Computed values

* ordered InAs$_{0.75}$Sb$_{0.25}$ in Cm, monoclinic, -1% biaxial strain parallel to (001): GGA-PBEsol energy difference ΔE with respect to the unstrained lattice 1.633 meV/atom, average in-plane stress (tensile positive) -0.878 GPa
* wurtzite cuprous chloride, +3% biaxial strain parallel to (0001): GGA-PBEsol energy difference ΔE with respect to the unstrained lattice 7.152 meV/atom, average in-plane stress (tensile positive) 2.250 GPa
* cuprite dicopper oxide, +0.75% biaxial strain parallel to (001): BLYP energy difference ΔE with respect to the unstrained lattice 0.333 meV/atom, average in-plane stress (tensile positive) 0.447 GPa
* Ba$_{2}$SnTiO$_{6}$ in P4/mmm, tetragonal, +1.5% biaxial strain parallel to (001): GGA-PBE energy difference ΔE with respect to the unstrained lattice 5.201 meV/atom, average in-plane stress (tensile positive) 4.057 GPa
* InAl$_{2}$N$_{3}$ in P3m1, trigonal, -1.5% biaxial strain parallel to (0001): GGA-PBEsol energy difference ΔE with respect to the unstrained lattice 6.705 meV/atom, average in-plane stress (tensile positive) -5.912 GPa
* 4H-germanium, -1.5% biaxial strain parallel to (10-10): GFN1-xTB (tight binding) energy difference ΔE with respect to the unstrained lattice 4.283 meV/atom, average in-plane stress (tensile positive) -1.829 GPa
* ordered ZnS$_{0.5}$Se$_{0.5}$ in P3m1, trigonal, -2.4% biaxial strain parallel to (0001): MACE-MPA-0 (machine-learned potential) energy difference ΔE with respect to the unstrained lattice 10.83 meV/atom, average in-plane stress (tensile positive) -3.409 GPa
* ordered Si$_{0.5}$Ge$_{0.25}$Sn$_{0.25}$ in P3m1, trigonal, -1% biaxial strain parallel to (0001): SevenNet-0 (machine-learned potential) energy difference ΔE with respect to the unstrained lattice 1.697 meV/atom, average in-plane stress (tensile positive) -1.125 GPa
* K$_{3}$Ca$_{2}$SbO$_{6}$ in Fddd, orthorhombic, +1.12% shear, axes [001] and [010]: PET-OMat-S (machine-learned potential) energy difference ΔE with respect to the unstrained lattice 0.273 meV/atom, shear stress 0.487 GPa
* Ge7Si3 in R3m, -3% uniaxial strain along [11-20], other dimensions held: PET-OMAD-S (machine-learned potential) energy difference ΔE with respect to the unstrained lattice 8.793 meV/atom, tension-positive uniaxial stress -4.389 GPa
* CoGa$_{3}$ in P4$_{2}$/mnm, tetragonal, +2% uniaxial deformation along [100]: SevenNet-l3i5 (machine-learned potential) energy difference ΔE with respect to the unstrained lattice 1.636 meV/atom, tension-positive uniaxial stress 1.653 GPa
* HfZr2Nb2O10 in R-3m, +2% biaxial strain in the (0001) plane, other dimensions held: GGA-PBE energy difference ΔE with respect to the unstrained lattice 13.20 meV/atom, average in-plane stress (tensile positive) 9.697 GPa
* wurtzite boron monophosphide, +3% uniaxial deformation along [11-20]: LDA energy difference ΔE with respect to the unstrained lattice 12.37 meV/atom, tension-positive uniaxial stress 11.53 GPa
* SnGe in Fmmm, +1.5% biaxial strain in the (001) plane: MACE-MPA-0 (machine-learned potential) energy difference ΔE with respect to the unstrained lattice 1.629 meV/atom, average in-plane stress (tensile positive) 0.699 GPa
* CuPt-ordered In$_{0.5}$Ga$_{0.5}$Sb in R3m, rhombohedral, -2.4% biaxial strain parallel to (0001): TPSS energy difference ΔE with respect to the unstrained lattice 11.73 meV/atom, average in-plane stress (tensile positive) -2.380 GPa
* ordered Cd$_{0.5}$Hg$_{0.5}$Br$_{2}$ in P-4m2, tetragonal, +1.5% biaxial strain parallel to (001): PBE+D3 energy difference ΔE with respect to the unstrained lattice 0.847 meV/atom, average in-plane stress (tensile positive) 0.270 GPa
* ordered W$_{0.5}$Mo$_{0.5}$O$_{3}$ in Fm-3m, cubic, +1% uniaxial deformation along [111]: PET-OMat-S (machine-learned potential) energy difference ΔE with respect to the unstrained lattice 0.828 meV/atom, tension-positive uniaxial stress 1.868 GPa
* MgCoO2 in Pmn21, -1% biaxial strain in the (010) plane: rigid-ion Morse (force field) energy difference ΔE with respect to the unstrained lattice 0.860 meV/atom, average in-plane stress (tensile positive) -1.141 GPa
* ZnSiN2 in R-3m, +1.8% shear strain between [0001] and [11-20]: GGA-PBEsol energy difference ΔE with respect to the unstrained lattice 0.564 meV/atom, shear stress 1.168 GPa
* ordered Sn$_{0.25}$Si$_{0.75}$ in R3m, rhombohedral, -3% uniaxial deformation along [0001]: SCAN energy difference ΔE with respect to the unstrained lattice 10.72 meV/atom, tension-positive uniaxial stress -4.856 GPa
* Ca4PdO6 in R-3c, -3.6% biaxial strain in the (0001) plane, other dimensions held: PET-MAD-S 1.6 (machine-learned potential) energy difference ΔE with respect to the unstrained lattice 29.23 meV/atom, average in-plane stress (tensile positive) -11.22 GPa
* calcium difluoride in Fm-3m, cubic, +1% biaxial strain parallel to (001): PET-MAD-S 1.6+D3(BJ) (machine-learned potential) energy difference ΔE with respect to the unstrained lattice 1.269 meV/atom, average in-plane stress (tensile positive) 1.585 GPa
* ordered Si$_{0.5}$Ge$_{0.5}$ in Pmma, orthorhombic, +2.4% biaxial strain parallel to (100), zero out-of-plane strain: Tersoff (force field) energy difference ΔE with respect to the unstrained lattice 15.29 meV/atom, average in-plane stress (tensile positive) 4.552 GPa
* ordered Sn$_{0.5}$Si$_{0.5}$O$_{2}$ in Cmmm, orthorhombic, +2.25% shear, axes [100] and [010]: PET-OMat-S (machine-learned potential) energy difference ΔE with respect to the unstrained lattice 1.049 meV/atom, shear stress 1.509 GPa
* L12 MnNi3 in Pm-3m, -1% uniaxial strain along [111]: MEAM (force field) energy difference ΔE with respect to the unstrained lattice 0.848 meV/atom, tension-positive uniaxial stress -2.410 GPa
* W$_{2}$MoO$_{9}$ in Cmmm, orthorhombic, +2% biaxial strain parallel to (010): PET-OMAD-S (machine-learned potential) energy difference ΔE with respect to the unstrained lattice 16.68 meV/atom, average in-plane stress (tensile positive) 8.587 GPa
* ordered MoSSe$_{0.5}$Te$_{0.5}$ in P3m1, trigonal, +3% biaxial strain parallel to (0001): PET-MAD-S 1.6+D3(BJ) (machine-learned potential) energy difference ΔE with respect to the unstrained lattice 21.42 meV/atom, average in-plane stress (tensile positive) 5.585 GPa
* Na$_{2}$Ti$_{2}$Sb$_{2}$O in I4/mmm, tetragonal, +1.2% biaxial strain parallel to (001): MACE-MPA-0 (machine-learned potential) energy difference ΔE with respect to the unstrained lattice 2.620 meV/atom, average in-plane stress (tensile positive) 1.657 GPa
* Si$_{4}$C$_{3}$Ge in P6$_{3}$mc, hexagonal, -4.5% uniaxial deformation along [0001]: SCAN energy difference ΔE with respect to the unstrained lattice 35.90 meV/atom, tension-positive uniaxial stress -19.73 GPa
* Ba2SnPbO6 in P4/mmm, -3% biaxial strain in the (100) plane: GGA-PBEsol energy difference ΔE with respect to the unstrained lattice 26.95 meV/atom, average in-plane stress (tensile positive) -10.18 GPa
* Pt$_{2}$AgZn in Pmmm, orthorhombic, +1% biaxial strain parallel to (100): PET-MAD-S 1.6 (machine-learned potential) energy difference ΔE with respect to the unstrained lattice 2.292 meV/atom, average in-plane stress (tensile positive) 2.332 GPa
* ordered HfSn$_{0.5}$Ge$_{0.5}$O$_{4}$ in Cmmm, orthorhombic, -0.75% biaxial strain parallel to (010): PET-MAD-S 1.6 (machine-learned potential) energy difference ΔE with respect to the unstrained lattice 2.673 meV/atom, average in-plane stress (tensile positive) -4.993 GPa